First-principles data

An O atom (bonded to 2 Ga and 1 Zn; 2.94 Å from the defect) at an O vacancy holding two H (charge +2; as one H on metal and a hydroxyl; the missing O was bonded to 1 Ga and 3 Zn; nearest metals Ga at 1.8 Å, Zn at 2.1 Å, Zn at 2.3 Å, Zn at 2.8 Å and Zn at 3.3 Å) in a-InGaZnO (In:Ga:Zn = 1:3:6) was studied in DFT-r2SCAN (remark: not checked against measurements; a learned potential made the glass; the structure isn't a minimum in HSE06; without the cell's charged background, about 0.2 eV higher per unit of positive charge; with the core hole its sign may differ), where its initial-state O 1s binding-energy shift (relative to its element's mean in the defect-free film) equals 0.06 eV and its initial-state O 1s binding-energy shift (relative to the same atom without the defect) equals 0.03 eV.
the surface step TiCl4* + AlCl2* → AlCl3* + TiCl3* on the aluminum-terminated (110) face of Al3Ti was studied in r2SCAN+rVV10//rev-vdW-DF2 (remark: the same calculation in rev-vdW-DF2 missed its lab check; may include the slab's own magnetism), where its activation barrier from the separately adsorbed reactants equals 0.33 eV.
(ethylcyclopentadienyl)(pyrrolyl)ruthenium adsorbed on a-MoO3 with 4.1 OH/nm² (Mo native oxide model) (lateral cell area 1.46 nm², under 10 Pa of gas) was studied in transition-state theory on rev-vdW-DF2//r2SCAN+rVV10 (remark: not checked against measurements; one patch of a glass that a learned potential made), where its log10 of the equilibrium fractional coverage by the intact molecule, ignoring reactions (250 °C) equals -2.4.
Within r2SCAN ΔSCF on r2SCAN+rVV10 geometries, an N atom (in C2H7N, which has no bond to the surface; bonded to H and 2 C) of reacted Sn(NMe2)4 (split into C6H18N3Sn (on Ru) and C2H7N (with H from the slab, with no bond to the surface)) on ruthenium (0001) bearing a complete H adlayer in the fcc positions (at a coverage of 0.99/nm²) (remark: not checked against measurements; other products may be lower; a charge-transfer final state, so the main line may lie higher) is found to have a core-level N 1s binding-energy shift (relative to N bonded to 2 C and Sn in gaseous Sn(NMe2)4, after adding the adsorbate-free surface's work function) of 0.36 eV and a final-state (screening) part of the N 1s shift (relative to N bonded to 2 C and Sn in gaseous Sn(NMe2)4, after adding the adsorbate-free surface's work function) of -1.30 eV.
The reaction HCl(g) → HCl(surface, split or whole) on originally adsorbate-free Ge(100) with buckled dimer rows in p(2×2) order, with 0.8 HCl nm⁻² added by adsorption (1.28 nm^2 surface supercell) was studied in RPBE//r2SCAN+rVV10 (remark: r2SCAN+rVV10 missed its lab check on metals), where its mean reaction energy (from zero up to this coverage) equals -1.28 eV.
Within PBE0-D3(BJ), the gas-phase reaction SiMe(NMe2)3 + HF → SiMeF(NMe2)2 + HNMe2 is found to have a magnitude of the transition state's imaginary frequency of 222 cm-1, a F-H distance in the transition state (breaking bond) of 1.404 Å, a Si-N distance in the transition state (breaking bond) of 1.898 Å, a N-H distance in the transition state (forming bond) of 1.084 Å and a Si-F distance in the transition state (forming bond) of 2.322 Å.
Within transition-state theory on ωB97M-V//r2SCAN+rVV10, H2 adsorbed on a full inhibitor layer of benzenethiol (bound by PhSH + NH2* → C6H5S* + NH3; 3.4 per nm²) on amorphous Si3N4 with 4.3 NH2 and 4.3 NH per nm² (1.16 nm² cell) (remark: r2SCAN+rVV10 missed its lab check on layers' densities and losses; one patch of a glass that a learned potential made; the slab has a lower form) is found to have a log10 of the rate constant of molecular desorption in s⁻¹ (150 °C) of 12.7, a log10 of the rate constant of molecular desorption in s⁻¹ (250 °C) of 12.7, a log10 of the rate constant of molecular desorption in s⁻¹ (350 °C) of 12.7 and a log10 of the rate constant of molecular desorption in s⁻¹ (450 °C) of 12.7.
Within B2GP-PLYP-D3(BJ)//ωB97X-D3(BJ), the gas-phase electron-impact dissociative ionization GeO(OH)2 + e⁻ → OH⁺ + GeO(OH) + 2e⁻ (remark: not checked against measurements) is found to have a thermochemical threshold energy at 0 K of 17.03 eV.
Within LAK on r2SCAN geometries, an O atom (bonded to 2 In and 1 Ga at 1.87 to 2.22 Å) in a-InGaZnO (In:Ga:Zn = 10:1:1) (quenched sample no. 1, free of defects) (remark: such values missed their lab check; a learned potential made the glass) is found to have a quadrupole coupling C_Q of ¹⁷O of 6.18 MHz.
Within ωB97X-D3(BJ), gaseous WFCl⁻ (quartet, anion of: chlorofluorotungsten) (remark: a ground state's spin is unsure) is found to have a Hirshfeld charge on the W atom of -0.28 e, a Hirshfeld charge on the F atom of -0.33 e, a Hirshfeld charge on the Cl atom of -0.39 e, a Hirshfeld spin population on the W atom of 2.85, a Hirshfeld spin population on the F atom of 0.06 and a Hirshfeld spin population on the Cl atom of 0.09.
Within HSE06 on r2SCAN+rVV10 geometries, perovskite-phase KTaO3 ((001) film, -3% epitaxial strain, P4mm structure) (remark: not checked against measurements; functionals give different space groups) is found to have a calculated band gap of 3.83 eV.
Within rev-vdW-DF2//r2SCAN+rVV10, the reaction WF6 → WF5* + F* at a full inhibitor layer of acetic acid (bound by AcOH + OH* → C2H3O2* + H2O; 5.4 per nm²) on amorphous Al2O3 surface bearing 7.2 OH groups per nm² (simulation cell cross-section 1.11 nm²) (remark: not checked against measurements; from a constrained structure, not a true saddle; one patch of a glass that a learned potential made; the reference layer relaxed to a lower form; the slab has a lower form) is found to have a transition-state energy (relative to the separated reactants) of 1.49 eV, an activation barrier (from the adsorbed state) of 1.77 eV and a shift of the transition-state energy by the inhibitor (inhibited less uninhibited surface, each at its best site) of 2.58 eV.
The initial uptake of methylsilane with no inhibitor on bare Si(100), with buckled dimers (p(2×2)) versus amorphous Si2N2O with 1.7 NH2, 3.4 OH and 3.4 NH per nm² (P_prec = 10 Pa) was studied in transition-state theory on rev-vdW-DF2//r2SCAN+rVV10 (no better than guessing on published processes) (remark: this method missed its lab check on sticking probabilities; first steps on ideal surfaces, not a film's selectivity; one patch of a glass that a learned potential made; the limits are for a further step that takes 1 s or no time; the slab has a lower form; this approach missed its lab check on selectivity; uptake on bare Si may be too low), where its lower limit of log10 of the uptake rate on bare Si over that on Si2N2O (600 °C) equals 5.0 and its upper limit of log10 of the uptake rate on bare Si over that on Si2N2O (600 °C) equals 6.7.
Within r2SCAN-D4//ωB97X-D3(BJ), the gas-phase dissociative ionization e⁻ + SiH(NH2) → SiH + NH2⁺ + 2 e⁻ (remark: not checked against measurements) is found to have a thermochemical threshold energy at 0 K of 15.43 eV.
adsorbed IrF3 on the Si-terminated (011) facet of IrSi (axes chosen so that b < a < c) was studied in detailed balance with unit sticking on RPBE//rev-vdW-DF2 (remark: the same calculation in rev-vdW-DF2 missed its lab check on binding energies; some starts fell apart, so it may be short-lived), where its log10 of the desorption rate constant in s⁻¹ (200 °C) equals -24.7, its log10 of the desorption rate constant in s⁻¹ (300 °C) equals -17.2 and its log10 of the desorption rate constant in s⁻¹ (400 °C) equals -12.0.
Within RPBE//rev-vdW-DF2, the Langmuir–Hinshelwood step SiBr* + H* → HBr* + Si* on Si-terminated tetragonal WSi2(112) (remark: not checked against measurements) is found to have a reaction energy (each species adsorbed separately) of 1.30 eV.
A surface Ti atom (bonded to 5 N, and to F of the adsorbate; 0.1 Å above the adsorbate-free surface's top heavy atom) beside reacted hexafluoroacetylacetone (enol) (split into C5H2F5O2 (on Ti) and F (on Ti)) on clean TiN(100) surface (at a coverage of 0.86/nm²) was studied in r2SCAN ΔSCF on r2SCAN+rVV10 geometries (remark: its lab check passed, but had no case like this; other products may be lower), where its core-level Ti 2p3/2 binding-energy shift (relative to the substrate's own line) equals 0.89 eV, its initial-state part of the Ti 2p3/2 shift (relative to the substrate's own line) equals 0.85 eV and its final-state (screening) part of the Ti 2p3/2 shift (relative to the substrate's own line) equals 0.04 eV.
interstitial H near the interfaces of the HfO2/SiO2 stack on Si(110) (2.7 Å into the amorphous SiO2 from interface 3, the second interface of SiO2 with HfO2, bonded to 1 O at charge +1, bonded to 1 Hf at charge -1) was studied in DFT-HSE06 (remark: one site in one model; this method missed its lab check), where its isotropic H-1 hyperfine coupling of the atom with the most spin (charge state 0) equals 1450.2 MHz.
A zirconium–oxygen divacancy in ordered Hf0.5Zr0.5O2 (Pc) (chemically ordered alloy, most stable configuration at every charge state) was studied in DFT-HSE06 (remark: an unsure charge correction; not checked against measurements), where its relaxation volume (charge -4, Fermi level at the valence band top) equals 9.0 Å³ and its relaxation volume (charge -4, Fermi level at the conduction band bottom) equals 2.1 Å³.
An O atom (bonded to 2 In and 1 Zn; to 2 In and 2 Zn without the defect; 3.62 Å from the defect) at interstitial H (charge +1; as a hydroxyl; nearest metals Zn at 2.4 Å, Zn at 2.6 Å, In at 2.7 Å, Ga at 3.0 Å and In at 3.0 Å) in amorphous InGaZnO4 generated with a cooling rate of 270 K/ps was studied in LAK on r2SCAN geometries (remark: such values missed their lab check; a learned potential made the glass; includes a lasting rearrangement of the glass), where its quadrupole coupling C_Q of ¹⁷O equals 4.72 MHz.
Within DFT-r2SCAN, N on O's site in amorphous In-Ga oxide (In:Ga = 1:2) (charge +1, as N bonded to an O, with O bonded to In at 2.11 Å, and N bonded to Ga at 1.91 Å, In at 2.15 Å, In at 2.29 Å) (remark: a learned potential made the glass) is found to have a O-N bond length of 1.471 Å, a highest harmonic wavenumber of the defect's atoms, with the host held of 853 cm-1, a Bader charge of that O of -0.84 e and a Bader charge of that N of -0.87 e.
Within r2SCAN+rVV10, a polar Pca2_1 Hf0.5Zr0.5O2(001) slab between the (110) faces of two molybdenum electrodes shorted together (8 cation planes thick, ordered alloy, bcc Mo strained to fit the film, abrupt single-domain model, polarization counted from cubic fluorite, with 1 O added for each outermost cation at its top interface, polarized toward the top interface, at the interface that the polarization points toward) (remark: not checked against measurements) is found to have a distance from the film's outermost cations to the electrode's first plane of 2.73 Å, a buckling of the electrode's first plane of 0.53 Å, a Bader charge of the nearer half of the electrode of 6.96 e/nm², a mean Bader charge of the film's outermost O of -1.23 e and a greatest height of the film's O beyond its outermost cations of 1.33 Å.
Within DFT-HSE06, interstitial H near the GeO2/Ge(001) interface (depth 4.2 Å in Ge (interface 1), bonded to 2 Ge in charge state +1 and to 1 Ge in charge state -1) (remark: one site in one model; its rebonding leaves an atom further out short of a bond; this method missed its lab check) is found to have an effective correlation energy U (charge 0) of -0.05 eV.
the reactant complex of the gas-phase protolysis Ni(tmeda)Cl2 + N2H4 → Ni(NH2NH)(tmeda)Cl + HCl (triplet; tmeda: tetramethylethylenediamine) was studied in PW6B95-D3(BJ)//ωB97X-D3(BJ) (ωB97X-V for some structures) (remark: not checked against measurements), where its enthalpy at 298 K relative to the separated reactants equals -83.9 kJ/mol.
Within PBE0-D3(BJ)//ωB97X-D3(BJ), the gas-phase dissociative electron attachment e⁻ + EtCOOH → CH3CHC(O)OH⁻ + H (parent molecule: propionic acid) (remark: not checked against measurements) is found to have a thermochemical threshold energy at 0 K of 2.39 eV.
Within DFT-HSE06, Ge on In's site beside a vacancy of Se in free-standing monolayer InSe (remark: the defect holds the carrier little better than the perfect sheet does; such values missed their lab check) is found to have a transition level above valence band (+2/+1) of -0.43 eV, a transition level below conduction band (+2/+1) of 2.69 eV and a transition level relative to the vacuum level (+2/+1) of -6.86 eV.
Within RPBE, C at the coincidence interface of Ru(0001) with TiN(001) (one solute atom per 1.01 nm², matched at 16:11 surface cells, rotated by 4.3°, TiN strained by 3.1% and -0.2%) (remark: the same calculation in r2SCAN missed its lab check; an idealized interface, with no sites tried inside the TiN) is found to have a Rice-Wang change in the work of separation per solute atom (negative if embrittling) (solute on the TiN fracture surface) of 1.43 eV.
Pb2BiAuTe2S3 (Pmmn) (r2SCAN structure, axes a < c < b) was studied in LAK + Boltzmann transport with a constant mean free path (remark: not checked against measurements; without dispersion, so weakly bound layers or chains may lie too far apart), where its transverse orbital magnetoresistance Δρ/ρ (averaged over three axes, with field times mean free path at 100 T nm) equals 1.4 %, its transverse orbital magnetoresistance Δρ/ρ (averaged over three axes, with field times mean free path at 1000 T nm) equals 72 %, its longitudinal orbital magnetoresistance Δρ/ρ (averaged over three axes, with field times mean free path at 100 T nm) equals 0.25 % and its longitudinal orbital magnetoresistance Δρ/ρ (averaged over three axes, with field times mean free path at 1000 T nm) equals 2.7 %.
Within r2SCAN+rVV10//rev-vdW-DF2, the reaction Mo(CH2CHCH2)4(g) + NH3(g) → Mo(s) + 11/3 CH3CHCH2(g) + HCN(g) (remark: this method missed its lab check, putting depositions too far uphill) is found to have an electronic reaction energy of 0.36 eV, a reaction free energy with each gas at 1 bar (200 °C) of -2.53 eV, a reaction free energy with each gas at 1 bar (300 °C) of -3.08 eV and a reaction free energy with each gas at 1 bar (400 °C) of -3.63 eV.
Within DD-PBE0, amorphous gallium zinc oxide (Ga:Zn = 2:1 in atomic ratio) with interstitial hydrogen (remark: a learned potential made the glass; not checked against measurements; in r2SCAN it would probably ionise first at some sites) is found to have a standard deviation over sites of the lowest single-hop barrier (charge -1, H moves among the metals) of 0.30 eV.
Within PBEsol on r2SCAN+rVV10 geometries, a ferroelectric o-phase (Pca21) Hf0.5Zr0.5O2 (001) layer between two grounded Ti-terminated TiB2 (0001) contacts (thickness = 8 cation planes, ordered alloy configuration, misfit strain applied to the AlB2-type TiB2 electrodes, abrupt interfaces and a single domain assumed, polarization w.r.t. nonpolar cubic fluorite) (remark: the same calculation in HSE06 missed its lab check; a band edge is near the Fermi level in r2SCAN+rVV10, so carriers may spill into the film) is found to have an electron barrier (interface that the polarization points away from) of 0.67 eV, an electron barrier (interface that the polarization points toward) of 0.21 eV, a hole barrier (interface that the polarization points away from) of 3.35 eV and a hole barrier (interface that the polarization points toward) of 3.81 eV.
the gas-phase reaction TaMeF4 → TaF4 + Me was studied in a collision-limit estimate on ωB97M(2)//PBE0-D3(BJ) (remark: not checked against measurements), where its log10 of an upper bound on the high-pressure rate constant in s⁻¹ (200 °C) equals -14.4, its log10 of an upper bound on the high-pressure rate constant in s⁻¹ (300 °C) equals -8.8 and its log10 of an upper bound on the high-pressure rate constant in s⁻¹ (400 °C) equals -4.8.